Q: What does DFT-PBE give for Pt substituting for Au in AuLi3 (space group Fm-3m) (1 in 8)?
A: The DOS within ~0.4 eV of EF is 0.320 states/eV per atom.

Q: What does DFT (r2SCAN) give for the (100) surface of vanadium dioxide(B) (11.5 Å thin film)?
A: The workfunction is 4.9 eV.
Experiment gives VO2 (P21/c) a work function of 4.81 eV.

Task: estimate the DFT-PBEsol result for a (0001)-oriented film of silver (slab thickness of about 10 Å).
Answer: workfunction 4.6 eV

Q: What does DFT-PBEsol give for ordered SiS0.25Se1.75 (space group C2) (remark: doubtful: it includes the strain energy of another functional's geometry)?
A: The heat of formation is -0.4 eV/atom.

Task: estimate the MACE-MPA-0 (machine-learned potential) result for the (11-20) surface of NiPd (space group P-6m2) (5.3 Å thin film).
Answer: surface energy γ 1.6 J m-2

Q: What does DFT-PBE give for LaYNb2O8 (space group P2)?
A: The average distance between Nb and its 6 nearest neighbours is 2.048 Å.

Task: estimate the PBE+D3 result for the (001) surface of Ruddlesden-Popper barium orthoplumbate (19.9 Å thin film) (remark: doubtful: it includes the strain energy of another functional's geometry).
Answer: surface energy γ 0.7 J m-2

Q: What does DFT-PBEsol give for the (001) surface of CoRuSi2 (space group P2_1) (4.6 Å thin film)?
A: The DOS within ~0.2 eV of EF is 0.732 states/eV per atom, the near-EF spin polarization is -5.43 % and the highest spin moment of any atom is 0.082 Bohr magnetons.

Q: What does AM05 give for Li8Na4HgPb3 (space group Pm-3m) (remark: doubtful: it includes the strain energy of another functional's geometry)?
A: The ΔH_mix relative to Li2NaPb (Fm-3m) and Li2NaHg (Fm-3m) is -5.819 meV per atom.

Q: What does DFT-PBE give for ZrTiSi2 (space group Pmn21)?
A: The DOS within ~0.4 eV of EF is 0.369 states/eV per atom.

Task: estimate the vdW-DF result for the (010) surface of Al2CdSb4Sn (space group Cm) (9.0 Å thin film).
Answer: electron affinity (EA) 4.3 eV

Task: estimate the DFT-PBEsol result for In substituting for Si (next to 4 C) in Si4C3Ge (space group Amm2) (1 in 16).
Answer: DOS within ~0.4 eV of EF 0.081 states/eV per atom

Task: estimate the PET-OMAD-S+D3(BJ) (machine-learned potential) result for a two-dimensional structure of gallium(II) sulfide (space group R-3m) (1L nanosheet).
Answer: heat of formation -0.7 eV/atom

Task: estimate the DFT-PBE result for a neutral N interstitial in Hf2N2S (space group Immm) (25-atom cell).
Answer: total spin moment ms of the cell 1 Bohr magnetons and highest spin moment of any atom 0.398 Bohr magnetons

Q: What does HSE06@PBE give for the (11-20) surface of O2PbSn (space group R3m) (5.7 Å thin film)?
A: The VBM depth below vacuum is 4.9 eV.

Q: What does DFT-PBE give for the (100) surface of Ge2Si3Sn (space group Imm2) (H-terminated 4.1 Å slab)?
A: The film thickness t between the outermost non-hydrogen atom centers is 2.144 Å and the smallest separation between two non-hydrogen atoms is 2.349 Å.